Calculated properties

According to DFT-r2SCAN, substitutional Ru on the Zr site in amorphous Ni50Zr50 (avg. over sites) (remark: this method missed its lab check; a learned potential made the glass; only 1 site gave a value; sites were chosen for an easy hop of the host's atom) has an excess activation energy of vacancy-mediated hopping over Zr's own (hop barrier difference less vacancy binding) of 0.94 eV.
According to PBEsol on r2SCAN geometries, substitutional Al on the Zr site in amorphous Ru50Zr50 (avg. over sites) (remark: the same calculation in r2SCAN missed its lab check; a learned potential made the glass; only 1 site gave a value; sites were chosen for an easy hop of the host's atom) has an excess activation energy of vacancy-mediated hopping over Zr's own (hop barrier difference less vacancy binding) of -0.03 eV.
At the DFT-r2SCAN level, Ru on Zr's site in amorphous Zr41Si11N48 (mean over sites) (remark: not checked against measurements; a learned potential made the glass; some hops don't start from their lowest state; some hops end in hardly any well; some hops differ from the host atom's; sites were chosen for an easy hop of the host's atom) shows an excess activation energy of vacancy-mediated hopping over Zr's own (hop barrier difference less vacancy binding) of -0.51 eV.
According to RPBE on r2SCAN geometries, Rh on Zr's site in amorphous Ni50Zr50 (mean over sites) (remark: the same calculation in r2SCAN missed its lab check; a learned potential made the glass; only 1 site gave a value; sites were chosen for an easy hop of the host's atom) has an excess activation energy of vacancy-mediated hopping over Zr's own (hop barrier difference less vacancy binding) of 0.76 eV.
According to PBEsol on r2SCAN geometries, substitutional Ag on the Zr site in amorphous Cu50Zr50 (avg. over sites) (remark: the same calculation in r2SCAN missed its lab check; a learned potential made the glass; only 1 site gave a value; sites were chosen for an easy hop of the host's atom) has an excess activation energy of vacancy-mediated hopping over Zr's own (hop barrier difference less vacancy binding) of 0.56 eV.